When Ba<sub>5</sub>Sb<sub>2</sub>O<sub>2</sub> [No. 12] is calculated with r²SCAN, without spin-orbit coupling, over all directions, the effective mass of electrons is 0.99 m0. When In4Sn3O12 [P-1] is calculated with TASK, the calculated TASK lowest direct band gap minus fundamental band gap is 0.04 eV. We ran r2SCAN meta-GGA on CaMgPt2P2 [P-3m1] and found that its net magnetic moment μ is 0.00 Bohr magnetons per atom. We ran HSE06 hybrid DFT on ThPtSn [F-43m] and found that its net magnetic moment μ is 0.00 Bohr magnetons per atom. We ran r2SCAN meta-GGA on a (001)-oriented Sn<sub>2</sub>MnLu surface [No. 55] (remark: on (001), with the saddle 0.86 eV below the gas) and found that its dissociative adsorption barrier of gas-phase H<sub>2</sub>O (r2SCAN) is 0.00 eV. When the (100) surface of Sc3MoN4 [I-43m] is calculated with r2SCAN meta-GGA, the surface energy per unit area is 1.39 J/m2. We ran r²SCAN+rVV10 on the (0001) surface plane of tsumoite (bismuth monotelluride) and found that its work function φ is 4.66 eV. We ran r2SCAN meta-GGA on Pt<sub>3</sub>Ge<sub>4</sub> [No. 166] and found that its E<sub>form</sub> is -0.37 eV atom⁻¹. We ran r2SCAN meta-GGA on G-phase Co<sub>16</sub>Ta<sub>6</sub>Ge<sub>7</sub> and found that its E<sub>form</sub> is -0.21 eV atom⁻¹. We ran r²SCAN+rVV10 on the neutral Te vacancy in SnCdTl<sub>2</sub>Te<sub>4</sub> [No. 121] (Te-rich) and found that its formation energy is 1.23 eV. We ran G0W0@r²SCAN on Al<sub>2</sub>Si<sub>2</sub>O<sub>7</sub> [No. 15] and found that its quasi-particle gap from single-shot GW is 8.88 eV. We ran r2SCAN meta-GGA on InSc<sub>2</sub>S [No. 166] and found that its lowest antisite pair formation energy is 3.45 eV. Experiment gives V3Si (Pm-3n) a formation enthalpy of -36 kcal/mol, or -0.39 eV/atom (298 K). We ran r2SCAN meta-GGA on trivanadium silicide (V<sub>3</sub>Si) [No. 86] and found that its E<sub>form</sub> is -0.38 eV atom⁻¹. We ran r²SCAN+U+rVV10 on monoclinic divanadium trioxide (remark: the magnetic order is undecided) and found that its net magnetic moment μ is 0.00 Bohr magnetons per atom. When the (101) surface of LaScSe3 [Pnma] is calculated with r2SCAN meta-GGA, the surface energy per unit area is 0.43 J/m2. In experiments on SrSnO3 (Pnma), the band gap is 3.93 eV. When orthorhombic SrSnO3 [Pnma] is calculated with G0W0@r²SCAN, the quasi-particle gap from single-shot GW is 4.20 eV.